Task: estimate the GGA-PBEsol result for a neutral Zr vacancy (site 2 of 2) in HfZr2Ti2N5 (Cm) (30-atom cell, from the pure elements).
Answer: ΔEf 3.2 eV

Task: estimate the HSE result for I substituting for Se in monoclinic MnSe (C2/m) (doped at 1 in 18, biaxially strained by +2% in the (11-20) plane) (remark: doubtful).
Answer: cell spin magnetic moment 0.500 Bohr magnetons and max. atomic spin moment ms 4.435 Bohr magnetons

Q: What does WC give for cubic MgZn3O4 (Pm-3m)?
A: The V/N is 10 A^3/atom.

Q: What does PET-MAD-S 1.6 (machine-learned potential) give for a neutral S-on-Se antisite defect in a sheet of TlGaSSe (36-site supercell, all Δμ = 0 relative to the elemental phases)?
A: The ΔEf is -0.1 eV.

Q: What does DFT-LDA give for a two-dimensional crystal of monoclinic GaSe (C2/m) (1-layer slab)?
A: The calculated smallest valence-to-conduction band gap at the same k-point is 2.184 eV.
In experiments on bulk GaSe (hexagonal layered), the smallest direct gap is 2.2 eV.

Q: What does LAK give for the (001) facet of ε-FeSi (P213) (film thickness 13.3 Å) (remark: doubtful)?
A: The workfunction is 4.6 eV.

Task: estimate the AM05 result for the (10-10) facet of rhombohedral Li2RhPtGa4 (R-3m) (film thickness 6.3 Å).
Answer: calculated electronic band gap 0.0 eV

Task: estimate the GGA-PBEsol result for the (001) facet of monoclinic CoPdSi2 (P21) (film thickness 9.2 Å).
Answer: workfunction 4.8 eV